Computed values

When the point defect Bi(As) in GaAs (charge state q = 0) is calculated with HSE06, the Bi self-force constant (same in all directions) is 11.5 eV/Å². We ran HSE06 on the point defect Bi(Si) in zinc-blende Ge0.5Si0.5 (F-43m) (ordered structure, +1 charge state) (remark: from a small supercell, whose images affect the defect strongly) and found that its Bi self-force constant (same in all directions) is 11.9 eV/Å².